PET-OMat-S+D3(BJ) (machine-learned potential) predicts that Cs1 K1 Rb2 S2 (P-4m2) (uniaxially strained by +2.4% along [100]) has a strain energy Es of 1.213 meV per atom and a uniaxial stress (tension positive) of 0.417 GPa.